Computed values

r2SCAN gives bismuth indium sulfide (BiIn3S6) in No. 11 an average distance from Bi to its 7 nearest neighbors of 2.917 Å.